Calculated properties

According to optB86b-vdW, LaRhZn in P-62m (remark: doubtful: it includes the strain energy of another functional's geometry) has a formation energy from the elements of -0.65 eV atom⁻¹.
At the HISS level, cubic Lu2Ni2O7 in #227 shows a calculated band-gap energy of 2.41 eV.
At the MS1 level, Sc4PSeS2 in P2/m (+2% biaxial strain in the (100) plane) shows a density of states N(E) averaged over approximately EF ± 0.2 eV of 0.432 states/eV per atom.
According to EAM (force field), trigonal TiTa2Mo6 in #162 (remark: without LO-TO splitting) has a highest-frequency Γ mode without LO–TO splitting of 273 cm⁻¹.